Simulation summary

| formula | symmetry | method | result |
|---|---|---|---|
| cubic InCu4Lu | F-43m | PBE | volume 15.5 Å³/atom |
| monoclinic Ga2Ca3As4 | C2/c | r²SCAN | bulk modulus 53 GPa |
| monoclinic Sn4PdCs4 | C2/c | r²SCAN | volume 42.5 Å³/atom |
| cubic MnY2Te4 | Fd-3m | PBE | net magnetic moment 0.00 μB/atom |
| orthorhombic Th2SrRaO6 | Pmc21 | r²SCAN | formation energy -3.58 eV/atom |
| monoclinic AlPd2NaO6 | Cm | r²SCAN+rVV10 | net magnetic moment 0.00 μB/atom |
| KFeSb2 | Pmma | r²SCAN+rVV10 | volume 29.1 Å³/atom |
| monoclinic Li9BN4 | C2/c | r²SCAN | volume 9.7 Å³/atom |
| Hf2Fe3P | P63/mmc | r²SCAN | formation energy -0.52 eV/atom |
| tetragonal Zn3Ba2As2O2 | I4/mmm | DD-r²SCANH with spin-orbit coupling | calculated band gap 1.10 eV |
| trigonal Tc2ZrO6 | P-31m | r²SCAN | formation energy -2.31 eV/atom |
| ScFe6Ga6 | Immm | r²SCAN | density 7.37 g/cm³; energy above competing phases -24 meV/atom; cohesive energy 4.05 eV/atom; states at Fermi level 0.40 per eV per atom |
| monoclinic (NH4)2B4O7·H2O | Cc | r²SCAN+rVV10 | net magnetic moment 0.00 μB/atom |
| tetragonal Pt4Th3Sb4 | I-42m | r²SCAN | formation energy -1.02 eV/atom |
| monoclinic CoFeO4H2 | Pm | r²SCAN+rVV10 | volume 7.5 Å³/atom |
| trigonal Nb2SrBa3O9 | P-3m1 | r²SCAN | density 5.86 g/cm³; energy above competing phases 8 meV/atom; cohesive energy 6.27 eV/atom |
| orthorhombic MgCaSi | Pnma | r²SCAN | formation energy -0.51 eV/atom |
| orthorhombic AuK3Ge4 | Pmmn | r²SCAN+rVV10 | formation energy -0.30 eV/atom |
| rhombohedral BiTlCs2Sb2 | R3m | r²SCAN+rVV10 | net magnetic moment 0.00 μB/atom |
| Mn2Fe2Co5Sn | R-3m | PBE | density 8.50 g/cm³; energy above competing phases 3 meV/atom; cohesive energy 4.65 eV/atom; states at Fermi level 0.19 per eV per atom |
| cubic Co2MnTe | Fm-3m | r²SCAN | largest atomic moment 3.79 μB; magnetisation 1.43 T; size of the spin polarisation at Fermi level 40 %; lead of parallel spins over the best other order 192 meV per magnetic atom |
| RbNa2H3 | Immm | r²SCAN | bulk modulus 18 GPa |
| orthorhombic Pd2Nb5B12 | Immm | r²SCAN | volume 9.5 Å³/atom |
| RbRa2Ta3O10 | Amm2 | r²SCANh | calculated least direct gap 3.67 eV; calculated band gap with spin-orbit coupling 3.21 eV; density 8.66 g/cm³ |